DFT results

Q: What does PBEsol on r2SCAN+rVV10 geometries give for rutile TiO2 with 1 Al for Ti and 1 Sb for Ti in 8 formula units (lowest arrangement found, stress-free, space group Imm2, the ideal rutile cell's axes a ≤ b) (remark: not checked against measurements)?
A: The average BEC of Ti along a is 5.76 e, the mean Born effective charge Z*$_{bb}$ of Ti is 5.76 e, the mean Born effective charge Z*$_{cc}$ of Ti is 7.10 e, the average BEC of Sb along a is 5.88 e, the mean Born effective charge Z*$_{bb}$ of Sb is 5.88 e and the mean Born effective charge Z*$_{cc}$ of Sb is 5.16 e.